Calculated properties

4H-SiC [P63mc], Ag on Si's site, 4H polytype, hexagonal (h) Si site, charge -1, 2 unpaired electrons, no free-carrier scattering, 1e20 defects/cm³ / PBEsol (partly with r²SCAN force constants) + T-matrix and Boltzmann transport (remark: the same calculation in r2SCAN missed its lab check on dopants that give free carriers; the defect's scattering is probably a little low; leaves out scattering by the defect's spin or reorientation; rough, as its electronic state depends on the k-points; the force constants are rough; sensitive to a small gap between the defect's levels) / mean phonon-defect scattering rate (2 THz): 3.7 ns⁻¹ / mean phonon-defect scattering rate (3 THz): 300 ns⁻¹ / mean phonon-defect scattering rate (4 THz): 300 ns⁻¹ / mean phonon-defect scattering rate (6 THz): 200 ns⁻¹ / mean phonon-defect scattering rate (8 THz): 170 ns⁻¹ / mean phonon-defect scattering rate (12 THz): 170 ns⁻¹
wurtzite GaN [P63mc], interstitial Fe, charge +2, 4 unpaired electrons, no free-carrier scattering, 1e20 defects/cm³ / HSE06 (partly with r²SCAN force constants) + T-matrix and Boltzmann transport (remark: the same calculation in r2SCAN missed its lab check on dopants that give free carriers; the defect's scattering is probably a little low; leaves out scattering by the defect's spin or reorientation; the force constants are rough) / mean phonon-defect scattering rate (1 THz): 0.18 ns⁻¹ / mean phonon-defect scattering rate (1.5 THz): 1.2 ns⁻¹ / mean phonon-defect scattering rate (2 THz): 5.7 ns⁻¹ / mean phonon-defect scattering rate (3 THz): 72 ns⁻¹ / mean phonon-defect scattering rate (4 THz): 120 ns⁻¹ / mean phonon-defect scattering rate (6 THz): 110 ns⁻¹
zinc-blende indium(III) arsenide [F-43m], interstitial Mg atom ($\mathrm{Mg_{i}}$), charge +2, defect conc. 1E20 cm-3, w/o free-carrier scattering / r²SCAN + T-matrix and Boltzmann transport (remark: this method missed its lab check on dopants that give free carriers; the defect's scattering is probably a little low; the host's gap nearly or wholly closes in this functional) / mean phonon-defect scattering rate (0.5 THz): 0.036 ns⁻¹ / mean phonon-defect scattering rate (1 THz): 1.6 ns⁻¹ / mean phonon-defect scattering rate (1.5 THz): 38 ns⁻¹ / mean phonon-defect scattering rate (2 THz): 77 ns⁻¹
wurtzite zinc(II) oxide [P6$_3$mc], N at the O position ($\mathrm{N_{O}}$), q = +1, S = 2/2, without phonon–carrier scattering, n$_{def}$ = 1×10²⁰ cm⁻³ / PBEsol (partly with r²SCAN force constants) + T-matrix and Boltzmann transport (remark: the same calculation in r2SCAN missed its lab check on dopants that give free carriers; the defect's scattering is probably a little low; leaves out scattering by the defect's spin or reorientation; from a small supercell, whose images affect the defect strongly; the longest shear waves are probably too slow; sensitive to a small gap between the defect's levels) / mean phonon-defect scattering rate (0.5 THz): 0.11 ns⁻¹ / mean phonon-defect scattering rate (1 THz): 1.4 ns⁻¹
zinc-blende gallium(III) arsenide, Ti at the Ga position ($\mathrm{Ti_{Ga}}$), q = -1, S = 2/2, without phonon–carrier scattering, n$_{def}$ = 1×10²⁰ cm⁻³ / r²SCAN + T-matrix and Boltzmann transport (remark: this method missed its lab check on dopants that give free carriers; the defect's scattering is probably a little low; leaves out scattering by the defect's spin or reorientation) / mean phonon-defect scattering rate (0.5 THz): 0.045 ns⁻¹ / mean phonon-defect scattering rate (1 THz): 0.89 ns⁻¹ / mean phonon-defect scattering rate (1.5 THz): 8.0 ns⁻¹ / mean phonon-defect scattering rate (2 THz): 42 ns⁻¹ / mean phonon-defect scattering rate (3 THz): 25 ns⁻¹ / mean phonon-defect scattering rate (4 THz): 3.1 ns⁻¹
corundum-type gallium(III) oxide, Cl at the O position ($\mathrm{Cl_{O}}$), charge +1, defect conc. 1E20 cm-3, w/o free-carrier scattering / HSE06 (partly with r²SCAN force constants) + T-matrix and Boltzmann transport (remark: the same calculation in r2SCAN missed its lab check on dopants that give free carriers; the defect's scattering is probably a little low) / mean phonon-defect scattering rate (1.5 THz): 1.3 ns⁻¹ / mean phonon-defect scattering rate (2 THz): 4.7 ns⁻¹ / mean phonon-defect scattering rate (3 THz): 72 ns⁻¹ / mean phonon-defect scattering rate (4 THz): 85 ns⁻¹ / mean phonon-defect scattering rate (6 THz): 77 ns⁻¹ / mean phonon-defect scattering rate (8 THz): 110 ns⁻¹
wurtzite indium(III) nitride, vanadium at the In position, charge +2, defect conc. 1E20 cm-3, w/o free-carrier scattering / r²SCAN + T-matrix and Boltzmann transport (remark: this method missed its lab check on dopants that give free carriers; the defect's scattering is probably a little low; the change in the bonds probably reaches beyond the atoms calculated) / mean phonon-defect scattering rate (0.5 THz): 0.015 ns⁻¹ / mean phonon-defect scattering rate (1 THz): 0.26 ns⁻¹ / mean phonon-defect scattering rate (1.5 THz): 1.6 ns⁻¹ / mean phonon-defect scattering rate (2 THz): 6.4 ns⁻¹ / mean phonon-defect scattering rate (3 THz): 47 ns⁻¹ / mean phonon-defect scattering rate (4 THz): 77 ns⁻¹
ZnInGaO4 [R3m], Sc on Zn's site, ordered model, charge +1, no free-carrier scattering, 1e20 defects/cm³ / HSE06 (partly with r²SCAN force constants) + T-matrix and Boltzmann transport (remark: the same calculation in r2SCAN missed its lab check on dopants that give free carriers; the defect's scattering is probably a little low; the real, disordered material conducts heat much less well) / mean phonon-defect scattering rate (1 THz): 0.042 ns⁻¹ / mean phonon-defect scattering rate (1.5 THz): 0.23 ns⁻¹ / mean phonon-defect scattering rate (2 THz): 0.92 ns⁻¹
wurtzite BeO [P63mc], Ga on Be's site, charge -1, no free-carrier scattering, 1e20 defects/cm³ / r²SCAN + T-matrix and Boltzmann transport (remark: this method missed its lab check on dopants that give free carriers; the defect's scattering is probably a little low) / mean phonon-defect scattering rate (3 THz): 310 ns⁻¹ / mean phonon-defect scattering rate (4 THz): 100 ns⁻¹ / mean phonon-defect scattering rate (6 THz): 120 ns⁻¹ / mean phonon-defect scattering rate (8 THz): 180 ns⁻¹ / mean phonon-defect scattering rate (12 THz): 180 ns⁻¹ / mean phonon-defect scattering rate (16 THz): 210 ns⁻¹